formula & space group & case & functional & remark & result \\
\hline
a-In-Ga-Zn-O (In:Ga:Zn = 2:1:1) containing an H_i defect & - & 171-atom sample no. 6 & hybrid DFT (HSE06) & a learned potential made the glass; not checked against measurements; the RPA puts such levels lower in energy & depth of the (+1/-1) level below the conduction band edge with each charge state at its most stable site and only the hydride counted at -1 -1.13 eV; (+1/-1) charge transition level below the conduction band minimum, between the most stable site of each charge state -1.00 eV \\
4H-SiC & P63mc & interstitial Ta, in its lowest form at each charge & DD-r2SCAN & not checked against measurements & relaxation volume ΔV_rel of the +1 charge state, Fermi energy at the valence band edge 18.4 Å³; relaxation volume for q = +1, E_F at the CBM 18.9 Å³; rate of change of the formation energy with equibiaxial tensile strain in (001), charge +1, Fermi level at the top of the valence band -493 meV/%; lowest slope of formation energy vs. tensile strain among defect orientations, uniaxial stress along [100], charge +1, Fermi level at the valence band maximum -200 meV/%; maximum strain derivative of the defect formation energy over orientations, uniaxial tension along [100], charge state +1, Fermi level at the VBM -190 meV/% \\